Calculated properties

Calculations on KCaPuF6 (P-31c, no. 163) with r²SCAN+U yield a 3p-projected electron count per K site in the occupied bands of 6.0, a K 3p-band center vs. VBM (occupied states) of -13.13 eV, a 6d-projected electron count per Pu site in the occupied bands of 0.9, a Pu 6d-band center vs. VBM (occupied states) of -5.65 eV, a 5f-projected electron count per Pu site in the occupied bands of 5.2 and a Pu 5f-band center vs. VBM (occupied states) of -0.47 eV. With r2SCAN, we obtain for La4Rh4O11 (Pm, no. 6) a 5d-projected electron count per La site in the occupied bands of 1.2, a La 5d-band center vs. VBM (occupied states) of -4.17 eV, a 4f-projected electron count per La site in the occupied bands of 0.2, a La 4f-band center vs. VBM (occupied states) of -2.94 eV, a 4d-projected electron count per Rh site in the occupied bands of 7.4 and a Rh 4d-band center vs. VBM (occupied states) of -2.58 eV. Calculations on Sr2CaWN4 (Pmn21) with r2SCAN yield a 5d-projected electron count per W site in the occupied bands of 3.5, a W 5d-band center vs. VBM (occupied states) of -3.15 eV, a 2p-projected electron count per N site in the occupied bands of 4.5 and a N 2p-band center vs. VBM (occupied states) of -1.79 eV. With r2SCAN, we obtain for Sr2Fe2Si2C (C2/m, no. 12) a 3d-projected electron count per Fe site in the occupied bands of 6.9, a Fe 3d-band center vs. EF (occupied states) of -2.19 eV, a 3p-projected electron count per Si site in the occupied bands of 3.3, a Si 3p-band center vs. EF (occupied states) of -2.48 eV, a 2p-projected electron count per C site in the occupied bands of 3.4 and a C 2p-band center vs. EF (occupied states) of -3.15 eV. With r²SCAN+U, we obtain for TlFe(SO4)2 (R-3, no. 148) a 3p-projected electron count per S site in the occupied bands of 1.2, a S 3p-band center vs. VBM (occupied states) of -6.32 eV, a 2p-projected electron count per O site in the occupied bands of 4.9 and an O 2p-band center vs. VBM (occupied states) of -3.10 eV. Calculations on Dy4BIBr4 (C2/m, no. 12) with r²SCAN+rVV10 yield a 5d-projected electron count per Dy site in the occupied bands of 2.0, a Dy 5d-band center vs. EF (occupied states) of -3.04 eV, a 2p-projected electron count per B site in the occupied bands of 2.6, a B 2p-band center vs. EF (occupied states) of -1.60 eV, a 5p-projected electron count per I site in the occupied bands of 5.3 and an I 5p-band center vs. EF (occupied states) of -4.52 eV. Calculations on LaNi2GaN (Cmcm, no. 63) with r2SCAN yield a 5d-projected electron count per La site in the occupied bands of 1.9, a La 5d-band center vs. EF (occupied states) of -2.83 eV, a 4f-projected electron count per La site in the occupied bands of 0.2, a La 4f-band center vs. EF (occupied states) of -2.00 eV, a 3d-projected electron count per Ni site in the occupied bands of 8.7 and a Ni 3d-band center vs. EF (occupied states) of -1.85 eV. Calculations on IrZn4Ga (C2/c, no. 15) with r2SCAN yield a 4p-projected electron count per Ga site in the occupied bands of 3.1 and a Ga 4p-band center vs. EF (occupied states) of -4.49 eV.